crystal  case  theory  remark  result
Si(100)-(2×1), with one H on each dimer atom  reaction Hf(NEtMe)4 → Hf(NEtMe)3* + NEtMe* (opening one of the surface's Si-Si bonds; Hf(NEtMe)4 = tetrakis(ethylmethylamido)hafnium), 1.18 nm² cell  rev-vdW-DF2//r2SCAN+rVV10  r2SCAN+rVV10 missed its lab check on barriers; crowded by its periodic images  E_TS − E_IS, with the adsorbed state as initial state (IS) 1.24 eV; transition-state level, with the zero of energy at the separated reactants 0.48 eV
amorphous SiO2 surface with a coverage of 4.1 OH/nm²  etch step (*O)SiF3 + FNO(g) → *ONO + SiF4(g) (FNO breaking the last Si-O back bond; once the site has reacted with 2 HF), at the Si that starts bonded to F at 1.56, F at 1.57, F at 1.57 and O at 1.60 Å, whose 1.60 Å bond breaks, 1.45 nm² cell  HSE06-D3(BJ)//r2SCAN+rVV10 with a CCSD(T) cluster correction  r2SCAN+rVV10 missed its lab check on barriers; a lower path may exist; one patch of a glass that a learned potential made; one site of one small amorphous model; the surface is metastable, as it has a lower form  E(TS) − E(adsorbed reactants) 0.39 eV; transition-state energy minus the sum of the isolated reactant energies 0.03 eV; reverse barrier height (from an intermediate state) 0.33 eV; overall energy barrier (largest increase from any state to a subsequent one, including desorption) 0.39 eV
clean β-Ga2O3(010)  ligand transfer O* + NbF5 → O-NbF4* + F*, which hands F to a top Ga atom (originally bonded to 3 O), 1.37 nm² cell  r2SCAN+rVV10  not checked against measurements; a higher saddle may lie on the way; a ligand has nearly transferred in the adsorbed state; the saddle may be that of another motion; the surface is metastable, as it has a lower form  forward activation barrier starting from the adsorbed reactant 0.21 eV
(2×1)-reconstructed Si0.5Ge0.5(100) with each dimer atom capped by one H  reaction Ge-H* + Si2H6 → Ge-SiH2(SiH3)* + H2, 1.22 nm² cell  HSE06-D3(BJ)//r2SCAN+rVV10  r2SCAN+rVV10 missed its lab check on barriers; one random arrangement of the alloy  E_TS − E_IS, with the adsorbed state as initial state (IS) 1.94 eV; transition-state level, with the zero of energy at the separated reactants 1.39 eV
α-Al2O3(0001), hydroxylated, 15.3 bridging OH groups/nm²  reaction O-H* + ZnEt2 → O-ZnEt* + C2H6 (first ligand exchange), 1.37 nm² cell  RPBE//r2SCAN+rVV10  r2SCAN+rVV10 missed its lab check on barriers  surface reaction barrier from the adsorbed reactant, E_act 0.77 eV; ΔE‡ measured from the infinitely separated reactants 1.26 eV; reverse barrier from the adsorbed products 1.95 eV; overall energy barrier including desorption (largest rise from any state to a later one) 1.26 eV